Calculated properties

one Al atom on free-standing monolayer 1T-PtS2 with one S vacancy in the upper face | r2SCAN+rVV10 (remark: this method missed its lab check; a lower state that displaces an atom of the sheet isn't counted) | maximum binding energy over all sites, relative to the free atom (positive = bound) 4.17 eV | relative energy of the deepest site (zero: Al atom in its bulk) -0.43 eV | most favourable site energy, adatom on the perfect sheet taken as zero -2.33 eV
one Fe atom on free-standing graphene with a divacancy whose 4 rim atoms are replaced by O | rev-vdW-DF2 on r2SCAN+rVV10 geometries (remark: the same calculation in r2SCAN+rVV10 missed its lab check; a lower state that displaces an atom of the sheet isn't counted) | maximum binding energy over all sites, relative to the free atom (positive = bound) 1.51 eV | most favourable site energy, adatom on the perfect sheet taken as zero -0.97 eV
copper in Fm-3m, complex formed by two interstitial carbon atoms, 108-site supercell, 3.79 Å apart, sharing 1 host neighbour, each C beside 6 Cu | PBEsol on rescaled r2SCAN geometries (remark: not checked against measurements) | binding energy (positive for attraction) 0.119 eV
one Mo atom on free-standing monolayer 1H-MoS2 with one Mo vacancy | rev-vdW-DF2 on r2SCAN+rVV10 geometries (remark: the same calculation in r2SCAN+rVV10 missed its lab check) | maximum binding energy over all sites, relative to the free atom (positive = bound) 13.93 eV | most favourable site energy, adatom on the perfect sheet taken as zero -12.22 eV
one S atom on free-standing graphene with a divacancy | r2SCAN+rVV10 (remark: barely checked against measurements) | atomic binding energy at the strongest binding site (free-atom reference, exothermic positive) 6.10 eV
one Zr atom on free-standing pristine monolayer 1T-PtS2 | r2SCAN+rVV10 (remark: this method missed its lab check) | maximum binding energy over all sites, relative to the free atom (positive = bound) 7.69 eV | transition-state energy for penetration relative to the free atom -4.74 eV | relative energy of the deepest site (zero: Zr atom in its bulk) -1.73 eV | transition-state energy of through-layer migration, bulk zirconium as reference 1.22 eV
isolated Sb atom on substrate-free 1T-PtS2 single layer with a cross-layer S vacancy pair on nearest-neighbour top and bottom sites | rev-vdW-DF2 on r2SCAN+rVV10 geometries (remark: the same calculation in r2SCAN+rVV10 missed its lab check; may not be converged; the empty opening is metastable) | maximum binding energy over all sites, relative to the free atom (positive = bound) 3.78 eV | transition-state energy for penetration relative to the free atom -2.05 eV | most favourable site energy, adatom on the perfect sheet taken as zero -2.65 eV | energy difference between the penetration transition state and an adatom on the pristine sheet, positive if the transition state is higher -0.92 eV
Ag adatom on free-standing O-doped 1H-MoS2 monolayer (one upper-face S replaced by O) | HSE06+rVV10 on r2SCAN+rVV10 geometries (remark: the same calculation in r2SCAN+rVV10 missed its lab check) | maximum binding energy over all sites, relative to the free atom (positive = bound) 0.76 eV | transition-state energy for penetration relative to the free atom 5.02 eV | most favourable site energy, adatom on the perfect sheet taken as zero -0.04 eV | energy difference between the penetration transition state and an adatom on the pristine sheet, positive if the transition state is higher 5.74 eV
isolated Au atom on substrate-free 1T-PtSe2 single layer with a cross-layer Se vacancy pair on nearest-neighbour top and bottom sites | HSE06+rVV10 on r2SCAN+rVV10 geometries (remark: the same calculation in r2SCAN+rVV10 missed its lab check) | maximum binding energy over all sites, relative to the free atom (positive = bound) 3.99 eV | transition-state energy for penetration relative to the free atom -1.92 eV | most favourable site energy, adatom on the perfect sheet taken as zero -2.63 eV | energy difference between the penetration transition state and an adatom on the pristine sheet, positive if the transition state is higher -0.56 eV
single Fe atom on freestanding pristine monolayer GaSe | HSE06+rVV10 on r2SCAN+rVV10 geometries (remark: the same calculation in r2SCAN+rVV10 missed its lab check) | maximum binding energy over all sites, relative to the free atom (positive = bound) 1.95 eV | transition-state energy for penetration relative to the free atom -0.28 eV
lone gallium (Ga) atom on free-standing monolayer h-BN with a six-atom vacancy cluster forming one ring | RPBE on r2SCAN+rVV10 geometries (remark: the same calculation in r2SCAN+rVV10 missed its lab check) | maximum binding energy over all sites, relative to the free atom (positive = bound) 3.82 eV | most favourable site energy, adatom on the perfect sheet taken as zero -3.89 eV
lone Na atom on unsupported monolayer 1H-MoS2 with one S vacancy on the upper face, under 4% in-plane biaxial tension | RPBE on r2SCAN+rVV10 geometries (remark: the same calculation in r2SCAN+rVV10 missed its lab check) | maximum binding energy over all sites, relative to the free atom (positive = bound) 2.16 eV | transition-state energy for penetration relative to the free atom 2.95 eV | most favourable site energy, adatom on the perfect sheet taken as zero -0.68 eV | energy difference between the penetration transition state and an adatom on the pristine sheet, positive if the transition state is higher 4.43 eV
one K atom on free-standing monolayer 1H-WS2 with a vacancy of one W and all its six S neighbours | RPBE on r2SCAN+rVV10 geometries (remark: the same calculation in r2SCAN+rVV10 missed its lab check; the empty opening is metastable) | maximum binding energy over all sites, relative to the free atom (positive = bound) 2.96 eV | transition-state energy for penetration relative to the free atom -1.42 eV | most favourable site energy, adatom on the perfect sheet taken as zero -2.21 eV | energy difference between the penetration transition state and an adatom on the pristine sheet, positive if the transition state is higher -0.68 eV
single Ca atom on freestanding pristine monolayer HfS2 in the 1T phase | r2SCAN+rVV10 (remark: this method missed its lab check) | maximum binding energy over all sites, relative to the free atom (positive = bound) 3.68 eV | relative energy of the deepest site (zero: Ca atom in its bulk) -1.44 eV
one Li atom on free-standing monolayer h-BN with a 21.8° tilt boundary of pentagons and heptagons, with B-B bonds | rev-vdW-DF2 on r2SCAN+rVV10 geometries (remark: the same calculation in r2SCAN+rVV10 missed its lab check) | maximum binding energy over all sites, relative to the free atom (positive = bound) 0.83 eV | transition-state energy for penetration relative to the free atom 1.78 eV | most favourable site energy, adatom on the perfect sheet taken as zero -0.66 eV | energy difference between the penetration transition state and an adatom on the pristine sheet, positive if the transition state is higher 1.96 eV
lone Pd atom on a substrate-free pristine 1H-TaS2 single layer | RPBE on rev-vdW-DF2 geometries (remark: the same calculation in r2SCAN+rVV10 missed its lab check) | maximum binding energy over all sites, relative to the free atom (positive = bound) 2.30 eV | transition-state energy for penetration relative to the free atom 1.13 eV